DFT results

We ran PET-MAD-S 1.6 (machine-learned potential) on tetragonal Ag$_{4}$TiSe$_{4}$ [I-42m] and found that its heat of formation is -0.49 eV atom⁻¹. When a freestanding sheet of ZrS$_{2}$ (bilayer, 0° twist, S over deeper-lying S) is calculated with PBE+rVV10L, the theoretical energy gap is 0.98 eV. When SnCl4 [P2/c] is calculated with DFT-LDA (remark: doubtful: it includes the strain energy of another functional's geometry), the heat of formation is -1.10 eV atom⁻¹. When HfZrH4 [R-3m] is calculated with GGA-PBEsol, the electronic density of states near the Fermi level (within about 0.4 eV) is 0.291 states/eV per atom.